amorphous Si3N4 with 4.3 NH2 and 4.3 NH per nm², bis(2,4-dimethylpentadienyl)ruthenium adsorbed, 1.16 nm² cell by r2SCAN+rVV10 (remark: one patch of a glass that a learned potential made; the slab has a lower form) -> closest C···H contact, C of the molecule to H of the surface 2.33 angstrom, net Bader charge on the adsorbed molecule 0.01 e